compound	case	functional	remark	result
hydroxylated monoclinic HfO2(-111), with 2.3 terminal OH and 2.3 bridging OH per nm²	reaction O-H* + BBr3 → O-BBr2* + HBr (first ligand exchange), 1.31 nm² cell	r2SCAN+rVV10	-	change in zero-point energy from isolated reactants to isolated products -0.13 eV
a-Si3N4 (NH2 areal density = 4.3 nm⁻², NH areal density = 4.3 nm⁻²)	etch step (*N)3Si(NH2) + HF(g) → (*N)2SiF(NH2) + *NH (HF breaking the Si-N back bond, with a neighbouring group of the surface as the proton's relay), at the Si that starts bonded to N at 1.72, N at 1.75, N at 1.77 and N at 1.77 Å, whose 1.77 Å bond breaks, 1.16 nm² cell	r2SCAN+rVV10	its edge-sharing tetrahedra may be unusually reactive; one patch of a glass that a learned potential made; one site of one small amorphous model; the surface is metastable, as it has a lower form	ZPE correction to ΔE_rxn (product relative to separated reactants) 0.14 eV
Si(100)-(2×1) slab fully F-capped at the dimers, one F per dimer atom	etch step F(g) → F (on its neighbour Si), with the surface's Si-Si parted (the first reaction of F• near the C-Si back bond of (*Si)CF3; once the site has reacted with 2 F2; C in place of the reacting Si atom), 1.18 nm² cell	r2SCAN+rVV10	-	ZPVE correction to ΔE_rxn (product relative to separated reactants) 0.06 eV
otherwise H-terminated 3C-SiC(001)-(2×1) surface	reaction H(g) + F* → HF(g) (abstraction by a radical) at a surface Si atom, a neighbouring Si bears H, 1.52 nm² cell	r2SCAN+rVV10	-	zero-point vibrational energy (ZPVE) correction to the reaction energy between separated reactants and separated products 0.17 eV
GaN(10-10) (clean surface)	etch step (*N)2(*NH)GaF → the surface without it + GaF(g) (GaF leaving; once the site has reacted with 1 HF), 0.99 nm² cell	r2SCAN+rVV10	-	ZPE correction to ΔE to the separated products -0.12 eV
H/Si0.5Ge0.5(100)-(2×1) at a coverage of one H on each dimer atom	etch step (*GeH)(*Si)2SiH + F2(g) → (*Si)2SiHF + *GeHF (F2 breaking the Si-Ge dimer bond), at the Si that starts bonded to H at 1.49, Si at 2.35, Si at 2.36 and Ge at 2.46 Å, whose 2.46 Å bond breaks, 1.22 nm² cell	r2SCAN+rVV10	one random arrangement of the alloy	ZPE correction to ΔE_rxn (product relative to separated reactants) 0.08 eV
rutile-type GeO2(110) bearing 5.6 terminal F/nm² and 5.6 bridging F/nm² after fluorination	etch step *GeF2 + *O + HF(g) + H2O(g) → *GeF2-F + *O-H + H2O(g) (HF splitting its H-F bond over GeF2 and O, with H2O as the proton's relay), at a site with one Ge that starts bonded to O at 1.84, O at 1.84, O at 1.86, O at 1.86, F at 1.92 and F at 1.92 Å, 1.07 nm² cell	r2SCAN+rVV10	other bonds change too; sensitive to the slab's thickness	zero-point contribution to ΔE_rxn from separated reactants to separated products 0.15 eV
hydroxylated (0001) slab of hexagonal La2O3 bearing 10.0 OH per square nanometer of surface	reaction O-H* + O-AlEt2* → (O)2AlEt* + C2H6 (later ligand exchange; following O-H* + AlEt3 → O-AlEt2* + C2H6; the grafted Al is bonded to one O and one OH of the surface), 1.20 nm² cell	r2SCAN+rVV10	may be largely strain; other bonds change too	ΔE_ZPE of the reaction, with the products at infinite separation 0.01 eV
Pd(111) with 1.0 Br per nm² on its terrace	etch step *Pd + *Br → PdBr(g) (the Pd is an adatom, and takes Br from the terrace), 1.05 nm² cell	r2SCAN+rVV10	r2SCAN+rVV10's magnetism here may be an artefact; the open-shell product is less sure	ZPE(separated products) − ZPE(reactants) -0.03 eV
(001)-oriented tetragonal SrTiO3 with a clean SrO-terminated surface	etch step PF3(g) → F (on 3 Sr and 1 Ti) + PF2 (on 1 O and 2 Sr), with the surface's Ti-O, Sr-O and Sr-O parted (PF3 breaking its P-F bond), 1.21 nm² cell	r2SCAN+rVV10	-	ZPVE correction to ΔE_rxn (product relative to separated reactants) 0.02 eV
fluorinated bixbyite In2O3(111) slab with a bridging F surface density of 3.4 nm⁻²	etch step *InF + *O + HF(g) + HF(g) → *InF-F + *O-H + HF(g) (HF splitting its H-F bond over InF and O, with a second HF as the proton's relay), at a site with one In that starts bonded to O at 2.15, O at 2.16, O at 2.20, O at 2.25, O at 2.27 and F at 2.28 Å, 1.78 nm² cell	r2SCAN+rVV10	-	zero-point contribution to ΔE_rxn from separated reactants to separated products 0.11 eV
non-crystalline ZrO2	reaction Zr-O + HBr → Zr-Br + H-O of one molecule with one Zr-O bond, at one 2.01 Å bond picked for a low product, with the attacked Zr bonded to 7 O, and the leaving O to 2 Zr at an angle of 146° to the bond	r2SCAN+rVV10	a learned potential made the glass; other bonds change too; the molecule falls apart with no barrier; the attacked bond doesn't fully break	ZPE correction to ΔE_rxn (relative to the separated gas molecule and glass) 0.18 eV